First-principles data

Crystal  System  Method  Remark  ⁷¹Ga NMR quadrupolar coupling parameter C_Q [MHz]  Asymmetry parameter η of the electric field gradient tensor
amorphous indium-gallium oxide (1:5 In:Ga)  Ga atom (bonded to 4 O; 3.67 Å from the defect) at an O vacancy holding two H (charge +2; as one H on metal and a hydroxyl; the missing O was bonded to 1 In and 2 Ga; nearest metals Ga at 1.8 Å, Ga at 1.9 Å, In at 2.5 Å, Ga at 3.2 Å and Ga at 3.6 Å)  DFT-r2SCAN  such values missed their lab check; a learned potential made the glass; the sign means little, as η is near 1  -11.1  0.90